Task: estimate the r2SCAN + harmonic transition-state theory result for one hydrogen atom introduced into the amorphous W36Si14N50 structure (mean across supercells, quantum tunneling not included) (remark: not checked against measurements; a site's energy may be too low, if the glass itself settled; for H in metallic glasses such barriers are mostly above the measured ones; a learned potential made the glass; may be off by several orders of magnitude).
Answer: diffusion coefficient at 25 °C as log₁₀(D/(m²/s)) -35.0, diffusion coefficient at 100 °C as log₁₀(D/(m²/s)) -29.2 and diffusion coefficient at 400 °C as log₁₀(D/(m²/s)) -18.9

Task: estimate the r2SCAN meta-GGA result for S on Zn's site in zinc-blende ZnS (F-43m) (charge +2, Cs symmetry, local vibrational mode: the highest of 3 found about its light atoms, mainly a stretch of S-S) (remark: the structure may be metastable in r2SCAN; the ground state's spin is unsure; the defect has a further local mode, which wasn't calculated).
Answer: harmonic vibrational frequency 532 cm-1, harmonic frequency calculated in the 64-atom host supercell with one k-point 532 cm-1, harmonic LVM frequency with the defect's S as S-34 instead of S-32 524 cm-1 and harmonic wavenumber (³⁴S in place of ³²S at an S 1.98 Å from the defect's S) 524 cm-1

Task: estimate the RPBE//rev-vdW-DF2 result for the reaction Ru(dmbd)(CO)3* → Ru(CH3C(CH2)C(CH2)CH2)(CO)3* + H* on Al-terminated RuAl(100) precovered with 6.2 CH3 per nm² (1.61 nm² cell, dmbd: 2,3-dimethylbutadiene) (remark: the barrier may be too high, as the path starts above the reactants' lowest state; it binds differently on the clean surface).
Answer: ΔETS relative to the clean surface (gas-phase reference for both) 3.59 eV

Q: What does HSE06-D3(BJ) on r2SCAN+rVV10 geometries give for PtSSe stacked AbC BaC on a PtSe2 layer, its S side down and Se side up (S-Pt-Se) (stacking notation starts at the bottom, capitals mark anions, common in-plane lattice imposed on the layers) (remark: not checked against measurements; sensitive to the layer spacing, which this method didn't relax)?
A: The relative energy ΔE (reference: AbC AcB stacking) is -16.37 meV per unit cell.

Task: estimate the LC-ωPBE-D3(BJ)/SMD//B3LYP-D4 with no outer waters result for the aqueous equilibrium [Cu(H2O)6]²⁺ + C4H5NO4²⁻ ⇌ [Cu(C4H5NO4)(H2O)2] + 4 H2O (ligand, in any protonation state: L-aspartate) (remark: the same calculation in ωB97M-V/SMD missed its lab check; the method's mean absolute error on like measurements is 10.4 log units).
Answer: log10 K_assoc at T = 25 °C 24.9

Q: What does DD-RSH-CAM give for a P_S center in Zn4SeS3 (P-43m) (chemically ordered alloy) (remark: a charge may not be stable; this method missed its lab check)?
A: The charge-state transition level (3+/2+) referenced to the VBM is 0.12 eV and the charge-state transition level (3+/2+) under the CBM is 3.59 eV.

Task: estimate the r2SCAN meta-GGA result for brittle cleavage parallel to the (100) crystallographic plane of IrO2 (P4_2/mnm) (rutile phase, oxygen termination on both faces, cut through a 0.53 Å interlayer gap) (remark: r2SCAN probably overstates the clean faces' magnetism).
Answer: unrelaxed E_sep (opening δ = 0.15 Å) 0.210 J/m2, unrelaxed E_sep (opening δ = 0.3 Å) 0.704 J/m2, unrelaxed E_sep (opening δ = 0.45 Å) 1.323 J/m2, unrelaxed E_sep (opening δ = 0.6 Å) 1.964 J/m2, unrelaxed E_sep (opening δ = 0.8 Å) 2.745 J/m2 and unrelaxed E_sep (opening δ = 1.05 Å) 3.523 J/m2

Q: What does CCSD(T) with measured sublimation enthalpies give for the reaction Mo(PhMe)2(g) + 6 H2(g) → Mo(s) + 7 C2H4(g)?
A: The ΔH_rxn(298 K) is 1.12 eV.

Q: What does r2SCAN+rVV10//rev-vdW-DF2 give for RhCl(PF3)2(ads) → Rh(PF3)2(ads) + Cl(ads) on Rh(111) at an Al precoverage of 11.4 nm⁻² (periodic surface cell of 1.57 square nanometres) (remark: the same calculation in rev-vdW-DF2 missed its lab check on clean surfaces' barriers; the surface itself rearranges; the layer rearranges into a lower form than its reference; an adsorbed state may be short-lived; it may split as it lands; counts from the reactant's rearranged layer; the top may be too high, as its layer is in a higher form than the reactant's; the search may have missed a lower arrangement of the layer; the slab's lower magnetic state isn't used)?
A: The activation energy from the adsorbed reactant is 0.10 eV.

Task: estimate the r2SCAN with half a core hole result for an O atom (neighbours Ga at 1.85 Å (which has 4 O), In at 2.21 Å (5 O), In at 2.28 Å (6 O), In at 2.32 Å (6 O)) in amorphous 3:2:1 indium-gallium-zinc oxide (no defects, quench #2, broadening = 1 eV, energy calibrated to expt. ZnO peak) (remark: such values missed their lab check; a learned potential made the glass).
Answer: X-ray absorption onset E_onset at the O K edge (0.25 Mb criterion) 532.21 eV, O K-edge XAS centroid (528–548 eV) 538.56 eV, X-ray absorption peak energy Ep (O K edge, 1st of 2 peaks) 534.3 eV and absorption peak position E_peak at the O K edge (peak 2 of 2) 536.3 eV

Q: What does r2SCAN meta-GGA give for the Rh-H pair (Rh on Cu's site and interstitial H) in Cu (Fm-3m) (108-site supercell, 4.00 Å apart, sharing 1 host neighbour, H beside 6 Cu)?
A: The closest H-Cu contact is 1.81 Å.

Q: What does HSE06 hybrid DFT give for Na on In's site in InAlP2 (P-4m2)?
A: The minimum Na–P interatomic distance in charge state -2 is 2.61 Å and the off-centre displacement of the Na atom at charge -2 is 0.01 Å.

Q: What does r2SCAN+rVV10 give for CoCp2 adsorbed on bare TiN(111), ending in Ti (molecular adsorption, coverage 1.08 nm⁻²) (remark: partly dissociated, with a bond stretched by over 18%; may include a change of the slab's magnetic state; the slab's magnetism is unchecked; the slab's magnetism is probably much exaggerated)?
A: The substrate deformation energy E_def,sub is 0.53 eV, the adsorbate strain energy (distortion/interaction analysis) is 9.88 eV, the adsorbate-surface interaction energy E_int at the adsorbed geometry is -16.54 eV and the E_ads,nl (nonlocal dispersion part of the adsorption energy) is -1.05 eV.

Q: What does HSE06 hybrid DFT give for Ge on Ga's site with added H near the interface of Si3N4 on the polar faces of GaN (Ga-face GaN(0001)/Si3N4, interface no. 1, 3.2 Å on the GaN side) (remark: one site in one model; the passivant doesn't stay bonded at the defect; its depth differs with its charge)?
A: The net spin polarization N↑ − N↓ in charge state +1 is 1 Bohr magnetons and the largest atomic Hirshfeld spin population, on Ga, charge state +1 is 0.38 Bohr magnetons.

Task: estimate the binary-encounter-Bethe (BEB) theory on G0W0 levels//ωB97X-D3(BJ) result for gaseous Ge(allyl)2 (name: bis(allyl)germanium) (remark: this method missed its lab check).
Answer: peak electron-impact TICS 20.6 Å²

Q: What does PBEsol on HSE06 geometries give for the In_Sn-In_Sn complex in rutile SnO2 (P4_2/mnm) (charge 0, spin 1, about Cs symmetry, nucleus: Sn with 6 O at 2.01 to 2.18 Å, 3.96 Å from the atom with the most spin) (remark: not a gapped ground state in this method)?
A: The Voronoi spin population of the atom is -0.006 electrons.

Task: estimate the HISS result for Os on Mg's site in MgO (Fm-3m) (net spin 0 μB at charge 0 and 1 μB at charge -1) (remark: such values missed their lab check).
Answer: vertical photoionisation energy for electron release from charge state -1 2.47 eV and vertical luminescence energy for valence-band hole capture, initial defect charge -1 5.34 eV

Q: What does HSE06 hybrid DFT give for an O_i center in 2H-AlN (μ_tot(q = -1) = 1 μB, μ_tot(q = -2) = 0 μB, q = -2 in a metastable atomic configuration) (remark: one charge is never the lowest (negative U); one vibration describes it poorly; such barriers missed their lab check, and real ones can be far lower)?
A: The classical activation energy for electron capture at charge -1, from the CC diagram is 0.10 eV, the ΔEb for e⁻ capture (Marcus), initial charge state -1 is 0.12 eV, the classical hole-capture energy barrier from the crossing of the configuration-coordinate curves, initial charge -2 is 1.45 eV and the Marcus hole-capture barrier, q = -2 is 0.29 eV.

Q: What does B3LYP-D4/C-PCM give for the first intermediate in the aqueous cleavage of the Hf-O bond of Hf(OSiH3)2(OH)-OSiH3 (a cluster model of a silicate of Hf) by HF with H3O⁺ (3 further explicit waters, etchant at 1 mol/L, its parts already together, a path on which the metal first binds the new group; at this point: with the bond whole and a new group other than water on the metal)?
A: The d(Hf–O) for the bond to the leaving group is 2.129 Å, the new-bond length d(Hf–F) is 2.005 Å and the new bond–leaving group bond angle is 167 deg.

Q: What does HSE06 hybrid DFT give for a Si_Se center in Ge4SeS3 (P-1) (chemically ordered alloy) (remark: not converged with the cell's size; a charge may not be stable)?
A: The zero-phonon line for electron capture in charge state -1 is 0.97 eV, the relaxation energy for electron capture in charge state -1 is 0.27 eV, the average phonon energy ⟨ħω⟩ for electron trapping at a defect of charge -1 is 28 meV, the lower bound to the Huang-Rhys S factor for electron capture at a centre in charge state -1 is 9.8, the classical electron capture barrier ΔEb (initial charge -1) is 0.45 eV and the PL peak position for radiative electron capture by the -1 charge state is 0.70 eV.

Q: What does PW6B95-D3(BJ)//ωB97X-D3(BJ) give for the gas-phase protolysis Al(CH3CH(CH3)O)(CH3)2 + CH3OH → Al(CH3O)(CH3)2 + CH3CH(CH3)OH (remark: the same calculation in ωB97M-V missed its lab check on activation energies; the saddle lies below the separated products)?
A: The activation enthalpy ΔH‡ at 298 K for the singlet pathway from isolated reactants is -61.0 kJ mol⁻¹.

Q: What does optB88-vdW//rev-vdW-DF2 give for AlH(CH3)2* → Al(CH3)2* + H*, Al/Ni-terminated NiAl(110), 1.2 iPr-dad nm⁻² precoverage (1.64 nm² cell, iPr-dad: 1,4-diisopropyl-1,4-diazabutadiene) (remark: the same calculation in rev-vdW-DF2 missed its lab check on clean surfaces' barriers; the clean surface's cell may differ in width)?
A: The ΔETS relative to the clean surface (gas-phase reference for both) is -0.14 eV.

Q: What does PBEsol on rescaled r2SCAN geometries give for one argon atom introduced into the amorphous WSi2 structure (in one cell, at the highest saddle of the easiest endless path, with nearby atoms W 2.53, Si 2.72, Si 2.76, W 2.78 Å away, without zero-point energy) (remark: not checked against measurements; a site's energy may be too low, if the glass itself settled; a most stable site has a host atom moved to another place, and a lower one may have been missed; for H in metallic glasses such barriers are mostly above the measured ones; a learned potential made the glass)?
A: The diffusion barrier is 4.16 eV.

Task: estimate the LAK on r2SCAN geometries result for a Zn atom (bonded to 4 O; 3.31 Å from the defect) at an O vacancy (charge 0; the missing O was bonded to 1 In and 2 Ga; nearest metals Ga at 1.8 Å, In at 1.8 Å, Ga at 2.8 Å, Ga at 3.3 Å and Zn at 3.3 Å) in amorphous 1:3:2 indium-gallium-zinc oxide (remark: such values missed their lab check; a learned potential made the glass).
Answer: ⁶⁷Zn quadrupole coupling C_Q (eQV_zz/h) 23.1 MHz

Q: What does r2SCAN on r2SCAN+rVV10 geometries give for a Si atom (in H2ISi; bonded to 2 H and I, and to P of the surface) of reacted SiH2I2 (split into H2ISi (on In and P) and I (on In)) on bare InP(110) (coverage 0.68 per nm²) (remark: other products may be lower)?
A: The ground-state partial charge on Si from Bader analysis is 2.31 e, the Bader charge on core-ionised Si, counting the hole's positive charge is 0.88 e and the core-hole-induced increase in the adsorbate's Bader electron count (overestimates CT) is 1.07.

Task: estimate the r2SCAN ΔSCF on r2SCAN+rVV10 geometries result for an F atom (bonded to Cl, and to Ti of the surface) of intact adsorbed ClF3 on hydroxylated (001) surface of anatase TiO2 with 4.7 terminal OH groups per nm² (surface coverage 0.78 nm⁻²) (remark: not checked against measurements; the real surface's full reconstruction is left out; partly dissociated, with a bond stretched by over 18%; less sure, as electrons probably drifted into a level that the hole pulls down).
Answer: ΔBE F 1s vs. gaseous ClF3 reference averaged over 3 F atoms bonded to Cl -1.59 eV and ΔEFS(F 1s) relative to the mean over 3 F atoms bonded to Cl in gaseous ClF3 -2.69 eV

Q: What does RPBE//r2SCAN+rVV10 give for the reaction Br(g) → Br(surface) on Br adsorbed on clean GaAs(110), coverage 1.5 nm⁻² (in-plane supercell area: 1.35 nm2) (remark: r2SCAN+rVV10 missed its lab check on metals)?
A: The mean reaction energy between zero coverage and this coverage is -2.12 eV.

Q: What does rev-vdW-DF2 give for one gallium atom incorporated substitutionally on the tantalum sublattice 0.9 Å beneath the epsilon-TaN(10-11) surface terminated by nitrogen (remark: metastable, as a structure with a displaced host atom lies lower)?
A: The perpendicular height of gallium measured from the outermost atoms of the clean surface is -1.00 Å, the distance of Ga from the ideal lattice position is 0.22 Å, the closest gallium–nitrogen contact distance is 2.00 Å, the closest gallium–tantalum contact distance is 2.72 Å, the AIM atomic charge q_Ga is 0.96 e and the maximum relaxation distance of any host atom is 0.12 Å.

Task: estimate the r2SCAN+rVV10 result for the band of the Si-O stretch of OH bonded to Si (mixed with the motion of the slab's own bonds; bend of OH bonded to Hf and Si; 6 modes per cell) at the reacting site after the step O-H* + Hf(OiPr)4 → O-Hf(OiPr)3* + iPrOH on Q³ α-cristobalite SiO2(101) surface (4.9 SiOH nm⁻²) (slab model with a cell area of 1.6 nm²) (remark: the product may have lower forms).
Answer: average length of the stretching bonds 1.619 Å, Cartesian force constant of the bonded pair projected onto the bond axis 27.8 eV/Å² and share of the assigned vibration in the band 49 %

Task: estimate the rev-vdW-DF2 result for atomic O on the Si/Ti-terminated Ti5Si3(0001) surface (the most weakly bound atom of an adsorbed layer of 4.2 O atoms/nm² (2 per cell), with the others left on the surface, most stable site).
Answer: lowest of the three vibrational frequencies of O (host atoms fixed) 270 cm-1, O local vibrational mode (LVM) frequency, middle of three, host frozen 454 cm-1 and highest of the three vibrational frequencies of O (host atoms fixed) 535 cm-1

Q: What does PBE0-D3(BJ)/SMD//B3LYP-D4 give for neutral In–As bond hydrolysis in In(OH)2(H2O)–AsH2 (InAs cluster model) in water (hydrolysis in pure water, 6 additional explicit water molecules) (remark: this method missed its lab check; the change with temperature is unreliable; the metal has fewer neighbors than in many solids, so may react far more easily than its film; the metal may hold too few waters; ωB97M-V's barriers on metals are below measured ones)?
A: The base-10 logarithm of the per-bond Eyring rate (s⁻¹) in neat water at 80 °C is -0.2 and the base-10 logarithm of the per-bond Eyring rate (s⁻¹) in neat water at 160 °C is 1.4.

Task: estimate the RPBE + harmonic transition-state theory on rescaled r2SCAN geometries and vibrations result for N migration by the interstitial mechanism in Mo2C (Pbcn) (at rest N takes a site of C and pushes that atom out, in the fastest direction, along [001], under 1 bar each of NH3 and H2, as if the solution stayed dilute and no compound formed) (remark: not checked against measurements; the lowest interstitial has a host atom off its site, which may take a high barrier to reach; in the undisturbed crystal it would dissolve less, bind to vacancies more strongly and perhaps move faster; one saddle of the network is mostly a move of host atoms, with an assumed prefactor; reaching this path from the most stable site may cost more).
Answer: log₁₀[Φ/(atoms m⁻¹ s⁻¹)] at 100 °C -18.1, log₁₀[Φ/(atoms m⁻¹ s⁻¹)] at 400 °C 0.5 and log₁₀[Φ/(atoms m⁻¹ s⁻¹)] at 800 °C 9.3